First-principles data

InGaSe2 (space group R3m), sheet, 4 layers | PBE+D3(BJ) (remark: doubtful) | electron affinity 5.06 eV
VWN2 (space group Imm2), (100) surface, 8.5 Å film | r²SCAN | work function Φ 4.61 eV
AlNbO4 (space group Pbcn) | MACE-MPA-0 (machine-learned potential) | mean atomic volume 10.5 Å³/atom
Fe₂CoNi(110) slab (space group P4/mmm), thickness t = 8.1 Å | GGA-PBE | work function Φ 4.56 eV